initially bare a-InGaZnO4 with 6.0 HBr adsorbed per nm², 1.16 nm² cell by HSE06//r2SCAN+rVV10 (remark: a rebuilt layer, which a real surface needn't reach; one patch of a glass that a learned potential made) -> lowest empty level of the top half of the slab, measured from vacuum -5.15 eV
hydroxylated (0001) surface of α-Al2O3 (15.3 bridging OH per nm²) after OH-to-Br exchange of 5.1 per nm², 1.37 nm² cell by r2SCAN+rVV10 (remark: a rebuilt layer, which a real surface needn't reach) -> lowest empty level of the top half of the slab, measured from vacuum -2.20 eV